Computed values

AuAl₂(111)/single-layer TiS₃ / r²SCAN+rVV10 with HSE06 band edges (remark: the sheet didn't stay whole; this method failed a lab check: a barrier's change between two contacts, against spectra) / n-type barrier height 0.0787 eV / p-type barrier height 1.04 eV
a-Hf₀.₈In₀.₂O₁.₉ on GaN / r²SCAN with hybrid band edges (remark: a learned potential made the glass; this method failed a lab check: barrier for electrons) / conduction-band offset ΔE_c (insulator relative to the semiconductor) 0.643 eV
Ag(111)/SrMoO₄(112) interface / r²SCAN+rVV10 with HSE06 band edges (remark: this method failed a lab check: a barrier's change between two metals on one substrate) / n-type barrier height 0.978 eV / p-type barrier height 4.20 eV
Pb(100)/single-layer PdSe₂ / r²SCAN+rVV10 with HSE06 band edges (remark: this method failed a lab check: a barrier's change between two contacts, against spectra) / n-type barrier height 0.711 eV / p-type barrier height 1.53 eV
Rh₂P(111)/Sc₂O₂S(0001) interface / r²SCAN+rVV10 with HSE06 band edges (remark: this method failed a lab check: a barrier's change between two metals on one substrate) / n-type barrier height 1.70 eV / p-type barrier height 1.54 eV
TiSe₂(0001)/InNbO₄(110) interface / r²SCAN+rVV10 with HSE06 band edges (remark: this method failed a lab check: a barrier's change between two metals on one substrate) / n-type barrier height 2.63 eV / p-type barrier height 2.24 eV
Mg(101̄0)/InGaN₂(100) [wurtzite (11-20)] interface / r²SCAN+rVV10 with HSE06 band edges (remark: this method failed a lab check: a barrier's change between two metals on one substrate) / n-type barrier height 0.465 eV / p-type barrier height 1.13 eV
Nb(110)/In₂O₃(110) interface / r²SCAN+rVV10 with HSE06 band edges (remark: this method failed a lab check: a barrier's change between two metals on one substrate) / n-type barrier height -0.561 eV / p-type barrier height 3.16 eV
Fm-3m Au(110) on I-42d CdSnP2(110) / r²SCAN+rVV10 with HSE06 band edges (remark: this method failed a lab check: a barrier's change between two metals on one substrate) / n-type barrier height 0.414 eV / p-type barrier height 0.785 eV
Pt(111)/NiBr₂(0001) interface / r²SCAN+rVV10 with HSE06 band edges (remark: this method failed a lab check: a barrier's change between two metals on one substrate) / n-type barrier height 1.35 eV / p-type barrier height 1.93 eV
IrO₂(110)/KMgF₃(100) interface / r²SCAN+rVV10 with HSE06 band edges (remark: this method failed a lab check: a barrier's change between two metals on one substrate) / n-type barrier height 4.60 eV / p-type barrier height 5.20 eV
Fm-3m ScB12(100) on Pnma GeS(001), fit 3 / r²SCAN+rVV10 with HSE06 band edges (remark: this method failed a lab check: a barrier's change between two metals on one substrate) / n-type barrier height 1.47 eV / p-type barrier height 0.215 eV
AlGaSb₂(001)–YAs interface / r²SCAN with HSE06 band edges (remark: this method failed a lab check: a barrier's change between two contacts on one III–V crystal; this method failed a lab check: a barrier's change between two nitrides or other such compounds on Si or Ge) / n-type barrier height 0.521 eV / p-type barrier height 0.327 eV
RuAl(110)/MgAl₂O₄(110) interface / r²SCAN+rVV10 with HSE06 band edges (remark: this method failed a lab check: a barrier's change between two metals on one substrate) / n-type barrier height 3.33 eV / p-type barrier height 3.94 eV
monolayer SnSe on ZrN(100) / r²SCAN+rVV10 with HSE06 band edges (remark: the sheet didn't stay whole; this method failed a lab check: a barrier's change between two contacts, against spectra) / n-type barrier height 0.234 eV / p-type barrier height 1.31 eV
Zn(0001)/single-layer SnO / r²SCAN+rVV10 with HSE06 band edges (remark: this method failed a lab check: a barrier's change between two contacts, against spectra) / n-type barrier height 1.57 eV / p-type barrier height 2.41 eV